Calculated properties

LDA gives BiBrSn [P3m1, no. 156] a density of states N(E) averaged over approximately E_F ± 0.2 eV of 0.438 states/eV per atom and an avg. Fermi velocity v_F of 7.772 10⁵ m/s.